## CuAgGaBO4 (No. 82)
r2SCAN results
remark: doubtful: the cell and its end members may not have kept one structure
energy of mixing ΔE_mix (reference states: Ag2GaBO4 and Cu2GaBO4, both in space group I-4): 7.506 meV per atom